Simulation summary

Q: What does DFT-r2SCAN give for orthorhombic Ni₅CuGa₆ in Cmmm?
A: The electrons per atom (filled shells, Ni 3d) is 8.9, the band centre from the Fermi level (filled shells, Ni 3d) is -2.19 eV, the electrons per atom (filled shells, Cu 3d) is 9.7, the band centre from the Fermi level (filled shells, Cu 3d) is -4.01 eV, the electrons per atom (filled shells, Ga 4s) is 1.1 and the band centre from the Fermi level (filled shells, Ga 4s) is -7.88 eV.

Q: What does r2SCAN+U+rVV10 give for monoclinic RbTiSnCl₆ in C2?
A: The electrons per atom (filled shells, Rb 4p) is 6.0, the band centre from the valence band top (filled shells, Rb 4p) is -10.17 eV, the electrons per atom (filled shells, Ti 3d) is 2.4, the band centre from the valence band top (filled shells, Ti 3d) is -2.49 eV, the electrons per atom (filled shells, Sn 5s) is 1.9 and the band centre from the valence band top (filled shells, Sn 5s) is -4.92 eV.

Task: estimate the DFT-r2SCAN result for Fe2AsS3 in Pm.
Answer: electrons per atom (filled shells, S 3p) 4.4 and band centre from the Fermi level (filled shells, S 3p) -4.73 eV

Q: What does DFT-r2SCAN give for hexagonal TaCrB₄ in P6/mmm?
A: The electrons per atom (filled shells, Ta 5d) is 3.9, the band centre from the Fermi level (filled shells, Ta 5d) is -4.71 eV, the electrons per atom (filled shells, Cr 3d) is 5.0, the band centre from the Fermi level (filled shells, Cr 3d) is -2.56 eV, the electrons per atom (filled shells, B 2p) is 2.6 and the band centre from the Fermi level (filled shells, B 2p) is -6.07 eV.

Task: estimate the DFT-r2SCAN result for PuAgSn in P63/mmc.
Answer: electrons per atom (filled shells, Sn 5s) 1.3, band centre from the Fermi level (filled shells, Sn 5s) -7.52 eV, electrons per atom (filled shells, Sn 5p) 2.8 and band centre from the Fermi level (filled shells, Sn 5p) -2.36 eV

Q: What does DFT-r2SCAN give for NaCuCl2 in Pnma?
A: The electrons per atom (filled shells, Cu 3d) is 9.8, the band centre from the valence band top (filled shells, Cu 3d) is -0.58 eV, the electrons per atom (filled shells, Cl 3p) is 5.7 and the band centre from the valence band top (filled shells, Cl 3p) is -3.59 eV.

Q: What does r2SCAN+rVV10 give for monoclinic Tl₃Cr₂ZrSe₆ in C2/m?
A: The electrons per atom (filled shells, Tl 6s) is 1.8, the band centre from the Fermi level (filled shells, Tl 6s) is -5.87 eV, the electrons per atom (filled shells, Tl 6p) is 1.1, the electrons per atom (filled shells, Cr 3d) is 4.7, the band centre from the Fermi level (filled shells, Cr 3d) is -2.82 eV and the electrons per atom (filled shells, Zr 4d) is 2.6.

Task: estimate the DFT-r2SCAN result for tetragonal Ti₂Ni₂PdPtAl₂ in P-4m2.
Answer: electrons per atom (filled shells, Ti 3d) 2.8, band centre from the Fermi level (filled shells, Ti 3d) -2.67 eV, electrons per atom (filled shells, Ni 3d) 8.9, band centre from the Fermi level (filled shells, Ni 3d) -2.06 eV, electrons per atom (filled shells, Pd 4d) 9.2 and band centre from the Fermi level (filled shells, Pd 4d) -4.37 eV

Task: estimate the r2SCAN+rVV10 result for rhombohedral K₄BeAs₂ in R-3m.
Answer: electrons per atom (filled shells, K 3p) 6.0, band centre from the valence band top (filled shells, K 3p) -14.34 eV, electrons per atom (filled shells, As 4s) 1.6, band centre from the valence band top (filled shells, As 4s) -9.16 eV, electrons per atom (filled shells, As 4p) 4.4 and band centre from the valence band top (filled shells, As 4p) -0.87 eV

Q: What does DFT-r2SCAN give for Heusler Ni₂ZrGa?
A: The electrons per atom (filled shells, Ga 4p) is 2.7 and the band centre from the Fermi level (filled shells, Ga 4p) is -3.40 eV.

Task: estimate the DFT-r2SCAN result for rhombohedral LaNiPtZn in R3m.
Answer: electrons per atom (filled shells, Pt 5d) 9.1, band centre from the Fermi level (filled shells, Pt 5d) -3.53 eV, electrons per atom (filled shells, Zn 3d) 10 and band centre from the Fermi level (filled shells, Zn 3d) -7.33 eV

Task: estimate the DFT-r2SCAN result for triclinic Ni₈RuPt₂ in P-1.
Answer: electrons per atom (filled shells, Ni 3d) 8.8, band centre from the Fermi level (filled shells, Ni 3d) -2.21 eV, electrons per atom (filled shells, Ru 4d) 7.4, band centre from the Fermi level (filled shells, Ru 4d) -2.96 eV, electrons per atom (filled shells, Pt 5d) 9.0 and band centre from the Fermi level (filled shells, Pt 5d) -4.13 eV

Task: estimate the r2SCAN+rVV10 result for CaAu2SnS4 in I222.
Answer: electrons per atom (filled shells, Au 5d) 9.6, band centre from the valence band top (filled shells, Au 5d) -3.12 eV, electrons per atom (filled shells, Sn 5s) 1.2, band centre from the valence band top (filled shells, Sn 5s) -8.81 eV, electrons per atom (filled shells, Sn 5p) 2.0 and electrons per atom (filled shells, S 3p) 4.8

Q: What does r2SCAN+rVV10 give for KSr2YBr8 in P2/m?
A: The electrons per atom (filled shells, K 3p) is 6.0, the band centre from the valence band top (filled shells, K 3p) is -11.48 eV, the electrons per atom (filled shells, Y 4d) is 1.6, the electrons per atom (filled shells, Br 4p) is 5.6 and the band centre from the valence band top (filled shells, Br 4p) is -1.16 eV.

Q: What does DFT-r2SCAN give for tetragonal CoPd₃Cu₂ in P4/mmm?
A: The electrons per atom (filled shells, Co 3d) is 7.6, the band centre from the Fermi level (filled shells, Co 3d) is -2.73 eV, the electrons per atom (filled shells, Pd 4d) is 9.4, the band centre from the Fermi level (filled shells, Pd 4d) is -2.91 eV, the electrons per atom (filled shells, Cu 3d) is 9.8 and the band centre from the Fermi level (filled shells, Cu 3d) is -2.22 eV.

Task: estimate the DFT-r2SCAN result for orthorhombic ZrPd₃Au₄ in Immm.
Answer: electrons per atom (filled shells, Zr 4d) 2.8, band centre from the Fermi level (filled shells, Zr 4d) -3.43 eV, electrons per atom (filled shells, Pd 4d) 9.3, band centre from the Fermi level (filled shells, Pd 4d) -3.02 eV, electrons per atom (filled shells, Au 5d) 9.7 and band centre from the Fermi level (filled shells, Au 5d) -4.43 eV

Q: What does r2SCAN+rVV10 give for hexagonal Ba₂Pd₂SbAs in P-6m2?
A: The electrons per atom (filled shells, Sb 5p) is 4.1, the band centre from the Fermi level (filled shells, Sb 5p) is -2.11 eV, the electrons per atom (filled shells, As 4s) is 1.7, the band centre from the Fermi level (filled shells, As 4s) is -10.14 eV, the electrons per atom (filled shells, As 4p) is 4.3 and the band centre from the Fermi level (filled shells, As 4p) is -2.07 eV.

Task: estimate the r2SCAN+rVV10 result for rhombohedral Sr₄Pb₃SnTe₈ in R-3m.
Answer: electrons per atom (filled shells, Pb 6s) 2.0, band centre from the valence band top (filled shells, Pb 6s) -7.37 eV, electrons per atom (filled shells, Pb 6p) 1.7, electrons per atom (filled shells, Sn 5s) 2.0, band centre from the valence band top (filled shells, Sn 5s) -5.47 eV and electrons per atom (filled shells, Sn 5p) 1.8

Q: What does DFT-r2SCAN give for cubic HfZrZn₂ in Fm-3m?
A: The electrons per atom (filled shells, Hf 5d) is 3.5, the band centre from the Fermi level (filled shells, Hf 5d) is -1.86 eV, the electrons per atom (filled shells, Zr 4d) is 3.6, the band centre from the Fermi level (filled shells, Zr 4d) is -1.84 eV, the electrons per atom (filled shells, Zn 3d) is 9.9 and the band centre from the Fermi level (filled shells, Zn 3d) is -7.37 eV.

Q: What does DFT-r2SCAN give for orthorhombic Ca₂AlRhO₅ in Cmc2₁?
A: The electrons per atom (filled shells, Al 3p) is 0.7, the band centre from the valence band top (filled shells, Al 3p) is -5.10 eV, the electrons per atom (filled shells, Rh 4d) is 7.4, the band centre from the valence band top (filled shells, Rh 4d) is -2.36 eV, the electrons per atom (filled shells, O 2p) is 5.2 and the band centre from the valence band top (filled shells, O 2p) is -3.69 eV.

Q: What does DFT-r2SCAN give for tetragonal NaLi₂Cl₃ in I4/mmm?
A: The electrons per atom (filled shells, Cl 3p) is 5.8 and the band centre from the valence band top (filled shells, Cl 3p) is -1.07 eV.

Q: What does r2SCAN+rVV10 give for orthorhombic C₆H₄CdN₂O₄S₃ in P2₁2₁2₁?
A: The electrons per atom (filled shells, N 2p) is 3.3, the band centre from the valence band top (filled shells, N 2p) is -4.38 eV, the electrons per atom (filled shells, H 1s) is 0.6, the band centre from the valence band top (filled shells, H 1s) is -5.53 eV, the electrons per atom (filled shells, S 3p) is 3.8 and the band centre from the valence band top (filled shells, S 3p) is -3.12 eV.

Task: estimate the r2SCAN+rVV10 result for monoclinic CuPtSe₄ in C2/m.
Answer: electrons per atom (filled shells, Cu 3d) 9.5, band centre from the Fermi level (filled shells, Cu 3d) -3.29 eV, electrons per atom (filled shells, Pt 5d) 8.4, band centre from the Fermi level (filled shells, Pt 5d) -4.22 eV, electrons per atom (filled shells, Se 4p) 4.3 and band centre from the Fermi level (filled shells, Se 4p) -3.69 eV

Q: What does DFT-r2SCAN give for monoclinic Ba₄Ta₂O₉ in C2/c?
A: The electrons per atom (filled shells, Ba 5p) is 5.9, the band centre from the valence band top (filled shells, Ba 5p) is -10.58 eV, the electrons per atom (filled shells, Ta 5d) is 2.5, the band centre from the valence band top (filled shells, Ta 5d) is -3.04 eV, the electrons per atom (filled shells, O 2p) is 5.1 and the band centre from the valence band top (filled shells, O 2p) is -1.70 eV.

Task: estimate the DFT-r2SCAN result for monoclinic Cu₂Al₂TeSe₃ in C2.
Answer: electrons per atom (filled shells, Cu 3d) 9.8, band centre from the valence band top (filled shells, Cu 3d) -1.70 eV, electrons per atom (filled shells, Al 3p) 1.7, electrons per atom (filled shells, Te 5s) 1.7, band centre from the valence band top (filled shells, Te 5s) -11.72 eV and electrons per atom (filled shells, Te 5p) 4.6

Task: estimate the r2SCAN+rVV10 result for La6Ge3I5 in C2/m.
Answer: electrons per atom (filled shells, La 5d) 2.0, band centre from the Fermi level (filled shells, La 5d) -2.45 eV, electrons per atom (filled shells, La 4f) 0.1, band centre from the Fermi level (filled shells, La 4f) -1.87 eV, electrons per atom (filled shells, Ge 4s) 1.4 and band centre from the Fermi level (filled shells, Ge 4s) -7.54 eV

Q: What does DFT-r2SCAN give for monoclinic SrSc₂F₈ in C2/m?
A: The electrons per atom (filled shells, Sc 3d) is 1.0, the band centre from the valence band top (filled shells, Sc 3d) is -2.68 eV, the electrons per atom (filled shells, F 2p) is 5.6 and the band centre from the valence band top (filled shells, F 2p) is -1.85 eV.

Q: What does r2SCAN+U give for tetragonal Na₂UTaO₆ in P4mm?
A: The electrons per atom (filled shells, O 2p) is 4.8 and the band centre from the valence band top (filled shells, O 2p) is -3.07 eV.

Q: What does DFT-r2SCAN give for cubic Ni₄Fe₄PdS₈ in F-43m?
A: The electrons per atom (filled shells, Ni 3d) is 8.8, the band centre from the Fermi level (filled shells, Ni 3d) is -2.16 eV, the electrons per atom (filled shells, Fe 3d) is 6.5, the band centre from the Fermi level (filled shells, Fe 3d) is -3.56 eV, the electrons per atom (filled shells, Pd 4d) is 9.0 and the band centre from the Fermi level (filled shells, Pd 4d) is -2.97 eV.

Q: What does r2SCAN+rVV10 give for monoclinic TaSbSe₄ in C2/m?
A: The electrons per atom (filled shells, Ta 5d) is 3.6, the electrons per atom (filled shells, Sb 5s) is 1.8, the band centre from the Fermi level (filled shells, Sb 5s) is -8.89 eV, the electrons per atom (filled shells, Sb 5p) is 2.4, the electrons per atom (filled shells, Se 4p) is 4.4 and the band centre from the Fermi level (filled shells, Se 4p) is -3.19 eV.

Q: What does DFT-r2SCAN give for monoclinic GdVO₂(SeO₃)₂ in P2₁/m?
A: The electrons per atom (filled shells, Se 4p) is 2.1, the band centre from the valence band top (filled shells, Se 4p) is -4.87 eV, the electrons per atom (filled shells, O 2p) is 4.8 and the band centre from the valence band top (filled shells, O 2p) is -2.72 eV.

Task: estimate the DFT-r2SCAN result for tetragonal Ca₂AgSn₅ in I-42m.
Answer: electrons per atom (filled shells, Ag 4d) 9.8, band centre from the Fermi level (filled shells, Ag 4d) -4.99 eV, electrons per atom (filled shells, Sn 5s) 1.7, band centre from the Fermi level (filled shells, Sn 5s) -7.09 eV, electrons per atom (filled shells, Sn 5p) 2.9 and band centre from the Fermi level (filled shells, Sn 5p) -2.74 eV